Within PBE0-D3(BJ) on r²SCAN+rVV10 geometries, the reaction Al-O + H2 → Al-H + H-O of one molecule with one Al-O bond in amorphous Zr2Al2O7 (at one 1.81 Å bond picked for a low transition state, with the attacked Al bonded to 5 O, and the leaving O to 1 Al and 2 Zr at angles of 101° and 125° to the bond) (remark: not checked against measurements; a learned potential made the glass; the search is unsure in glasses with a metal) is found to have a pre-reactive complex energy relative to the separated reactants (free molecule and empty glass) of 0.46 eV.
The reaction Si-C + HCl → Si-Cl + H-C of one molecule with one Si-C bond in a-SiOC (9 at.% C, H-free, Si42C10O64 supercell) (at a representative 1.89 Å Si–C bond, with the attacked Si coordinated by 2 O and 2 C, and the leaving C by 4 Si at 84°, 103° and 112° to that bond) was studied in r²SCAN+rVV10 (remark: not checked against measurements; the glass is a bond-switching model), where its pre-reactive complex energy relative to the separated reactants (free molecule and empty glass) equals 1.50 eV.
Within PBE0-D3(BJ) on r²SCAN+rVV10 geometries, the reaction Si-O + NH3 → Si-NH2 + H-O of one molecule with one Si-O bond in borosilicate glass with four B to 15 Si (modelled as Si30B8O72) (at one 1.63 Å bond picked for a low transition state and for a low product, with the attacked Si bonded to 4 O, and the leaving O to 1 B and 1 Si at an angle of 137° to the bond) (remark: not checked against measurements; the glass is a bond-switching model) is found to have a pre-reactive complex energy relative to the separated reactants (free molecule and empty glass) of -0.27 eV.
Within r²SCAN on r²SCAN+rVV10 geometries, the reaction As-As + HF → As-F + H-As of one molecule with one As-As bond in glassy As2Se3 (representative 2.51 Å As–As bond, attacked As with 2 Se + 1 As neighbours, leaving As with 2 Se + 1 As at 94° and 101° to the bond) (remark: not checked against measurements; a learned potential made the glass) is found to have a pre-reactive complex energy relative to the separated reactants (free molecule and empty glass) of -0.15 eV.
The reaction C-C + HBr → C-Br + H-C of one molecule with one C-C bond in a-C:H (36 at.% H, C96H54) (one typical site, d(C–C) = 1.58 Å, attacked C bound to 2 H + 2 C, leaving C to 1 H + 3 C, ∠(attacked–leaving–neighbor) = 101°, 106°, 113°) was studied in r²SCAN on r²SCAN+rVV10 geometries (remark: not checked against measurements; the glass is a bond-switching model), where its pre-reactive complex energy relative to the separated reactants (free molecule and empty glass) equals 1.16 eV.
The reaction W-O + HF → W-F + H-O of one molecule with one W-O bond in glassy WO3 (typical site: r(W–O) = 1.69 Å, attacked W bonded to 6 O, leaving O bonded to 1 W) was studied in r²SCAN on r²SCAN+rVV10 geometries (remark: not checked against measurements; a learned potential made the glass; its cells are open ones, with large voids; the search is unsure in glasses with a metal), where its pre-reactive complex energy relative to the separated reactants (free molecule and empty glass) equals -0.35 eV.
The reaction La-O + H2S → La-SH + H-O of one molecule with one La-O bond in glassy La2Si2O7 (one typical reaction site, bond length 2.43 Å, first shell of the attacked La: 6 O, of the leaving O: 1 Si and 2 La at 116° and 136° to the bond) was studied in rev-vdW-DF2 on r²SCAN+rVV10 geometries (remark: not checked against measurements; a learned potential made the glass; other bonds change too; the search is unsure in glasses with a metal), where its pre-reactive complex energy relative to the separated reactants (free molecule and empty glass) equals 0.85 eV.
Within PBE0-D3(BJ) on r²SCAN+rVV10 geometries, the reaction Si-O + H2 → Si-H + H-O of one molecule with one Si-O bond in glassy MgSiO3 (single site chosen for a low-energy product: bond length 1.62 Å, Si under attack bound to 4 O, departing O bound to 1 Si and 2 Mg with angles of 91° and 170° to that bond) (remark: not checked against measurements; a learned potential made the glass; other bonds change too; the search is unsure in glasses with a metal) is found to have a pre-reactive complex energy relative to the separated reactants (free molecule and empty glass) of 0.54 eV.